DFT results

DFT-PBE gives wurtzite CuH a theoretical density of 6.592 g/cm³, an average nearest-neighbor distance ⟨d_NN⟩ of 1.741 Å, a lattice constant a of 2.864 Å, a c-axis lattice parameter of 4.578 Å and a H-site bond length averaged over the 4 nearest neighbours of 1.742 Å. When it is measured, the density is 6.38 g/cm³ (298 K) and a = 2.89, c = 4.61 Å (wurtzite, X-ray and neutron diffraction).

DFT-r2SCAN predicts that LuNi2Si2 (I4/mmm) has a theoretical density of 8.102 g/cm³, an average nearest-neighbor distance ⟨d_NN⟩ of 2.417 Å, a lattice constant a of 3.893 Å, a c-axis lattice parameter of 9.426 Å and a Ni-site bond length averaged over the 4 nearest neighbours of 2.272 Å.

DFT-PBE predicts that Pb2ZrNbO6 (P4mm) has a theoretical density of 7.966 g/cm³, an average nearest-neighbor distance ⟨d_NN⟩ of 2.091 Å, a lattice constant a of 5.823 Å, a c-axis lattice parameter of 4.270 Å and a d_min(Pb–any atom) of 2.558 Å.

DFT-PBEsol predicts that cubic YCu2Lu (Fm-3m, #225) has a theoretical density of 8.396 g/cm³, an average nearest-neighbor distance ⟨d_NN⟩ of 2.928 Å, a lattice constant a of 6.763 Å and a Lu-site bond length averaged over the 8 nearest neighbours of 2.928 Å.

PBE+D3(BJ) predicts that hexagonal HfW2MoS8 (P-6m2, #187) has a theoretical density of 6.818 g/cm³, an average nearest-neighbor distance ⟨d_NN⟩ of 2.438 Å, a lattice constant a of 3.235 Å, a c-axis lattice parameter of 24.15 Å and a Hf-site bond length averaged over the 6 nearest neighbours of 2.486 Å.

DFT-PBEsol gives trigonal Fe2PdPt (P3m1, #156) a theoretical density of 12.76 g/cm³, an average nearest-neighbor distance ⟨d_NN⟩ of 2.597 Å, a lattice constant a of 2.674 Å, a c-axis lattice parameter of 8.686 Å and a Pt-site bond length averaged over the 12 nearest neighbours of 2.706 Å.

DFT-PBEsol gives monoclinic CoAg (P2/m, #10) a theoretical density of 10.13 g/cm³, an average nearest-neighbor distance ⟨d_NN⟩ of 2.593 Å, a lattice constant a of 4.717 Å, a lattice parameter b of 2.659 Å, a c-axis lattice parameter of 8.882 Å and a lattice parameter β (conventional cell) of 101.0 degrees.

DFT-PBE predicts that trigonal GaSc2H9 (P-3m1, #164) has a theoretical density of 1.767 g/cm³, an average nearest-neighbor distance ⟨d_NN⟩ of 1.818 Å, a lattice constant a of 5.301 Å, a c-axis lattice parameter of 6.515 Å and a Sc-site bond length averaged over the 6 nearest neighbours of 1.949 Å.

DFT-PBE predicts that orthorhombic MnCoF2Cl2 (Cmmm, #65) has a theoretical density of 3.749 g/cm³, an average nearest-neighbor distance ⟨d_NN⟩ of 2.233 Å, a lattice constant a of 6.867 Å, a lattice parameter b of 8.354 Å, a c-axis lattice parameter of 3.439 Å and a Mn-site bond length averaged over the 2 nearest neighbours of 2.147 Å.

DFT-PBEsol gives rhombohedral Al3Ga2P3As2 (R3m, #160) a theoretical density of 3.612 g/cm³, an average nearest-neighbor distance ⟨d_NN⟩ of 2.384 Å, a lattice constant a of 3.919 Å, a c-axis lattice parameter of 48.04 Å and an Al-site bond length averaged over the 4 nearest neighbours of 2.405 Å.

PBE+D3(BJ) gives trigonal ordered In0.25Ga0.75S (P3m1, #156) a theoretical density of 4.152 g/cm³, an average nearest-neighbor distance ⟨d_NN⟩ of 2.392 Å, a lattice constant a of 3.653 Å, a c-axis lattice parameter of 15.65 Å and a S-site bond length averaged over the 3 nearest neighbours of 2.392 Å.

DFT-PBE gives tetragonal PtAgGa4 (P4/mmm, #123) a theoretical density of 8.118 g/cm³, an average nearest-neighbor distance ⟨d_NN⟩ of 2.643 Å, a lattice constant a of 4.231 Å, a c-axis lattice parameter of 6.648 Å and a Ga-site bond length averaged over the 10 nearest neighbours of 2.938 Å.